bare rutile TiO2(110) by r2SCAN+rVV10 (remark: this level lies at the slab's back; a thin slab's edges, which may be those of its other face) => valence band maximum relative to the vacuum level -7.53 eV
4H-SiC(0001), with one H on each top Si atom by r2SCAN+rVV10 (remark: a thin slab's edges, which may be those of its other face) => valence band maximum relative to the vacuum level -6.13 eV, conduction band minimum relative to the vacuum level -3.29 eV
hydroxylated wurtzite ZnO(10-10), with 3.0 terminal OH, 3.0 bridging OH and 3.0 H2O per nm² by r2SCAN+rVV10 (remark: a thin slab's edges, which may be those of its other face) => valence band maximum relative to the vacuum level -5.87 eV, conduction band minimum relative to the vacuum level -4.07 eV
bare GaN(10-10) by HSE06//r2SCAN+rVV10 (remark: a thin slab's edges, which may be those of its other face) => valence band maximum relative to the vacuum level -6.27 eV, conduction band minimum relative to the vacuum level -3.43 eV